DFT results

[PBE] manganese (space group Fm3̄m): electronic DOS in a window of about ±0.2 eV centered on the Fermi energy = 1.487 states/eV per atom, ⟨vF⟩ = 3.998 10⁵ m/s, G_Hill = 133.0 GPa, Young's modulus (Voigt–Reuss–Hill average) = 345.1 GPa, C11 = 399.0 GPa, C12 = 227.1 GPa [expt.: Mn (I-43m): shear modulus = 79.43 GPa, Young's modulus = 200 GPa (293 K)]
[RPBE] hcp copper: electronic DOS in a window of about ±0.2 eV centered on the Fermi energy = 0.338 states/eV per atom, ⟨vF⟩ = 9.563 10⁵ m/s